Calculated properties

180° domain wall on the (010) plane of Pca2_1 ZrO2, with the tetragonal pattern reversed and the polar layers shifted by half a cell, at -3% biaxial strain across the polar axis by r2SCAN (remark: not checked against measurements) → domain wall formation energy (DWE) 250.6 mJ/m², barrier for the whole wall to move one step, with oxygen staying in its cation tetrahedron 200.6 mJ/m², ΔP across the domain wall with O confined to its cation tetrahedron 125.6 μC/cm²
180° domain wall on the (100) plane of Pca2_1 Hf0.5Zr0.5O2, with the tetragonal pattern kept and the polar layers in register, cations ordered in planes that alternate along b by r2SCAN (remark: not checked against measurements) → domain wall formation energy (DWE) 220.2 mJ/m², barrier for the whole wall to move one step, with oxygen staying in its cation tetrahedron 96.8 mJ/m², ΔP across the domain wall with O confined to its cation tetrahedron 104.1 μC/cm²
180° domain wall on the (100) plane of Pca2_1 HfO2, tetragonal motif and polar-layer registry both preserved, strains ε_aa = 0% and ε_bb = +1.5% transverse to the polarization by r2SCAN (remark: not checked against measurements) → domain wall formation energy (DWE) 214.2 mJ/m², barrier for the whole wall to move one step, with oxygen staying in its cation tetrahedron 121.9 mJ/m², ΔP across the domain wall with O confined to its cation tetrahedron 99.7 μC/cm²